Task: estimate the DFT (LDA) result for hexagonal MoAl<sub>5</sub> [P6<sub>3</sub>22, hexagonal].
Answer: theoretical electronic band gap 0.00 eV

Q: What does revPBE give for ZrTiNb2N4 [I-4m2]?
A: The theoretical electronic band gap is 0.00 eV.

Task: estimate the DFT-PBEsol result for tetragonal LaC2 [I4/mmm] (at 12 GPa).
Answer: theoretical electronic band gap 0.00 eV
As measured, LaC2 (tI6 (CaC2 type), I4/mmm) at ambient pressure has a band gap of 0 eV (a metal, no gap).

Task: estimate the DFT-r2SCAN result for cristobalite-like BPO<sub>4</sub> ((001) biaxial strain, ε = +1%).
Answer: theoretical electronic band gap 8.23 eV

Q: What does GW (G0W0@PBE) give for cubic BN [F-43m, cubic] ((001) biaxial strain, ε = +1%)?
A: The theoretical electronic band gap is 5.78 eV.
In the lab, unstrained BN (cubic, F-43m) shows a band gap of 6.4 eV.

Task: estimate the DFT-PBEsol result for 6H-SiC [P6<sub>3</sub>mc, hexagonal] (P63mc (form 2) before relaxation).
Answer: theoretical electronic band gap 1.92 eV
Experiment gives it a band gap of 2.86 eV (6H, 298 K, indirect).

Task: estimate the DFT (LDA) result for hexagonal Li<sub>3</sub>P ((11-20) biaxial strain, ε = +1%).
Answer: theoretical electronic band gap 0.58 eV

Task: estimate the DFT-HSE06 result for B3 AlP (pressure: 0.5 GPa).
Answer: theoretical electronic band gap 2.36 eV
Experiment gives AlP (F-43m) at ambient pressure a band gap of 2.43 eV.

Q: What does GW (G0W0@PBEsol) give for antifluorite Li<sub>2</sub>Se?
A: The theoretical electronic band gap is 4.34 eV.

Q: What does HSE06@PBE give for HfSiC2 [P3m1] (-0.8% biaxial strain in the (0001) plane)?
A: The theoretical electronic band gap is 1.77 eV.

Q: What does HSE06@PBE give for beta-cristobalite-type GeO<sub>2</sub> [I-42d, tetragonal]?
A: The theoretical electronic band gap is 5.64 eV.
Experimentally, GeO2 (rutile, P42/mnm) has an optical gap of 5.35 eV (direct-allowed transition).

Task: estimate the DFT (LDA) result for elpasolite Cs2NaYF6 [Fm-3m].
Answer: theoretical electronic band gap 7.46 eV